Computed values

Ir [Fm-3m], kink in the B step (close-packed, with a triangular microfacet) on the (111) surface, unreconstructed, from the vicinal (9 11 5) surface with kinks 6.8 Å apart and terraces 7.8 Å wide by DFT (PBEsol) -> E$_{kink}$(unrelaxed) − E$_{kink}$(relaxed) 86 meV, number of extra broken bonds per kink relative to the straight step (3.25 Å cutoff) 1
cubic titanium nitride [Fm$\bar{3}$m, No. 225], kink in a step parallel to the [010] direction on the (100) facet, unreconstructed, from the vicinal (21 -1 5) surface with kinks 10.5 Å apart and terraces 8.8 Å wide, the sort of kink that has 0.5 more N atoms than the crystal and its terraces would have by DFT (PBEsol) -> E$_{kink}$(unrelaxed) − E$_{kink}$(relaxed) 495 meV, number of extra broken bonds per kink relative to the straight step (2.53 Å cutoff) 1
cubic platinum [Fm$\bar{3}$m, No. 225], kink in the close-packed type-B ledge, whose riser is a triangular microfacet, on the (111) surface, calculated on vicinal (17 19 9) with 8.0 Å wide terraces and a kink–kink distance of 12.5 Å, no reconstruction by DFT (PBEsol) -> E$_{kink}$(unrelaxed) − E$_{kink}$(relaxed) 35 meV, number of extra broken bonds per kink relative to the straight step (3.32 Å cutoff) 1
cubic copper [Fm$\bar{3}$m, No. 225], kink in the close-packed type-B ledge, whose riser is a triangular microfacet, on the (111) surface, calculated on vicinal (17 19 9) with 7.3 Å wide terraces and a kink–kink distance of 11.4 Å, no reconstruction by DFT (PBEsol) -> E$_{kink}$(unrelaxed) − E$_{kink}$(relaxed) 33 meV, number of extra broken bonds per kink relative to the straight step (3.03 Å cutoff) 1